rhombohedral GaGeS (R-3m, no. 166) by r²SCAN+rVV10 → theoretical minimum direct energy gap 0.379 eV